Computed values

PBE0-D3(BJ)//ωB97X-D3(BJ) predicts that the Ru(OH)2F3···H2O precursor complex on the gas-phase protolysis pathway to Ru(OH)3F2 + HF (2S+1 = 2) (remark: not checked against measurements) has an enthalpy change from the free reactants at 298 K of -53.9 kJ mol⁻¹.
r²SCAN-D4//ωB97X-D3(BJ) predicts that the product complex of the gas-phase ligand exchange Ta(CH3)3Br2 + Al(CH3)3 → Ta(CH3)4Br + Al(CH3)2Br (singlet) (remark: not checked against measurements) has an enthalpy change from the free reactants at 298 K of -54.4 kJ mol⁻¹.
ωB97M-V//ωB97X-D3(BJ) gives an intermediate of the gas-phase ligand exchange ZrF4 + Al(N(CH3)2)3 → Zr(N(CH3)2)F3 + Al(N(CH3)2)2F (spin singlet, original and newly formed bonds coexisting) (remark: not checked against measurements) an enthalpy change from the free reactants at 298 K of -209.5 kJ mol⁻¹.
ωB97M-V//ωB97X-D3(BJ) predicts that the product complex of the gas-phase protolysis WH3(O)Cl + H2 → WH4(O) + HCl (singlet) (remark: not checked against measurements) has an enthalpy change from the free reactants at 298 K of 111.9 kJ mol⁻¹.
r²SCAN-D4//ωB97X-D3(BJ) predicts that an intermediate of the gas-phase ligand exchange TaI5 + BCl3 → TaClI4 + BCl2I (singlet, with both the old and the new bonds) (remark: not checked against measurements) has an enthalpy change from the free reactants at 298 K of 14.3 kJ mol⁻¹.
r²SCAN-D4//ωB97X-D3(BJ) gives the reactant complex of the gas-phase protolysis NbH3Cp2 + HCl → NbH2Cp2Cl + H2 (singlet) (remark: not checked against measurements) an enthalpy change from the free reactants at 298 K of -32.7 kJ mol⁻¹.
PW6B95-D3(BJ)//ωB97X-D3(BJ) predicts that the product complex of the gas-phase ligand exchange AlF3 + SiH(CH3)3 → AlHF2 + SiF(CH3)3 (singlet) (remark: not checked against measurements) has an enthalpy change from the free reactants at 298 K of -79.7 kJ mol⁻¹.
r²SCAN-D4//ωB97X-D3(BJ) predicts that the post-abstraction complex for TiBr4 + GeH3 → TiBr3 + GeH3Br (gas phase) (2S+1 = 2) (remark: not checked against measurements) has an enthalpy change from the free reactants at 298 K of -54.6 kJ mol⁻¹.
r²SCAN-D4//ωB97X-D3(BJ) predicts that the reactant complex of the gas-phase abstraction Mo((CH3)3CN)2(N(CH3)2)2 + CH3 → Mo((CH3)3CN)2(CH3NCH2)(N(CH3)2) + CH4 (doublet) (remark: not checked against measurements) has an enthalpy change from the free reactants at 298 K of -8.4 kJ mol⁻¹.
PBE0-D3(BJ)//ωB97X-D3(BJ) gives the exit-channel complex of the gas-phase RhCl(PF3)2 + SiH2I2 → RhI(PF3)2 + SiH2ClI ligand exchange (total electron spin 0) (remark: not checked against measurements) an enthalpy change from the free reactants at 298 K of -154.7 kJ mol⁻¹.
PW6B95-D3(BJ)//ωB97X-D3(BJ) gives the reactant complex of the gas-phase ligand exchange Mo((CH3)3CN)2(N(CH3)2)2 + SiH2Cl2 → MoH((CH3)3CN)2(N(CH3)2) + SiHCl2N(CH3)2 (total electron spin 0) (remark: not checked against measurements) an enthalpy change from the free reactants at 298 K of -39.7 kJ mol⁻¹.
ωB97M-V//ωB97X-D3(BJ) predicts that the Pt(CH3O)F5···CH3OH precursor complex on the gas-phase protolysis pathway to Pt(CH3O)2F4 + HF (spin multiplicity 3) (remark: not checked against measurements; a species has a lower, rearranged form; strong spin-orbit coupling is left out) has an enthalpy change from the free reactants at 298 K of -119.1 kJ mol⁻¹.